compound; symmetry; case; theory; remark; result
bare Cu(111); -; C atom (bonded to 3 H and O) of intact adsorbed OCH3, coverage 1.14 per nm²; r2SCAN on r2SCAN+rVV10 geometries; -; "net Bader charge of the carbon atom in the ground state 0.46 e; Bader charge of C with the core hole (hole charge included) -0.58 e; screening electrons gained by the adsorbate with the core hole (Bader count, which overstates charge transfer) 0.40"
amorphous In-Zn-O with In:Zn = 5:1; -; "O atom (bonded to 3 In; 3.74 Å from the defect) at an O vacancy (charge +2; the missing O was bonded to 1 In and 2 Zn; nearest metals Zn at 2.0 Å, Zn at 2.1 Å, In at 2.3 Å, Zn at 3.2 Å and In at 3.6 Å)"; HSE06 on r2SCAN geometries; "such values missed their lab check; a learned potential made the glass"; NQCC C_Q for ¹⁷O 4.54 MHz
missing oxygen atom near the interface of o-HfO2(100) on a-SiO2; -; 3.0 Å into the orthorhombic HfO2 from interface 1, total charge 0, reaction: among the atoms of the O vacancy + H2, a step that breaks Hf-H and forms Hf-H and Hf-H; HSE06 hybrid DFT; "one path at one site in one model; a more direct path may be much lower; a doubtful saddle; no saddle lies above both ends; not checked against measurements"; reverse activation energy 0.58 eV
GaN, layered hexagonal, buckling suppressed by constraint, cation-site dopants Zn (16.7%) and Zr (16.7%); -; on a wurtzite-phase (0001) template at 0% epitaxial strain, single quasirandom Ga32Zn8Zr8N48 supercell; DFT (PBEsol); not checked against measurements; energy relative to the wurtzite film 341.4 meV per formula unit
p(2×2)-O/Ir(111) (0.25 ML, fcc hollow); -; "N atom (in C2H7NSi; bonded to 2 C and Si, and to Ir of the surface) of reacted SiH3(NMe2) (split into C2H7NSi (on Ir and O), H (on Ir) and OH (with O from the slab, with no bond to the surface)), adsorbate coverage of 0.98 per nm²"; RPBE ΔSCF on r2SCAN+rVV10 geometries; "its lab check passed, but had no case like this; other products may be lower"; N 1s binding energy (referenced to the Fermi level, calibrated to one measured line) 398.69 eV
monoclinic ZrO2; P21/c; La_Zr-H_i pair, charge +1, spin 1/2, about C1 symmetry, nucleus: O with 1 O at 2.10 Å and 4 Zr at 2.22 to 2.45 Å, 2.1 Å from the atom with the most spin; r2SCAN on HSE06 geometries; "a lower, rearranged state exists; in a test radical the isotropic part was over 25% off the all-electron value"; "isotropic hyperfine interaction with the oxygen-17 nucleus -91.8 MHz; A_dip(¹⁷O) (A∥ = A_iso + 2A_dip) -69.0 MHz"
gas-phase protolysis Pt(acac)2 + (CH3)2NNH2 → Pt(CH3N(CH3)NH)(acac) + Hacac; -; Hacac: acetylacetone (enol), acac: acetylacetonate; ωB97X-D3(BJ); -; "ΔSr(T = 298 K, P = 1 bar) 24.9 J/(mol K); ΔZPVE from reactants to products -1.2 kJ/mol"
aqueous cleavage of the Si-Si bond of SiH3-SiH3 (a cluster model of silicon) by F⁻; -; 1 M etchant, no further explicit water, associative path; DLPNO-CCSD(T)/CBS//B3LYP-D4 plus ωB97M-V/SMD solvation; "this method missed its lab check; no saddle was found, so a constrained structure stands in for it; in ωB97M-V/SMD it lies below a neighboring minimum, so is no barrier from that side; with so few waters the separated reactants lie too high, so the etchant seems too reactive"; Gibbs free energy of TS2 (Si–Si bond cleavage) relative to the separated reactants at 25 °C 6.2 kJ/mol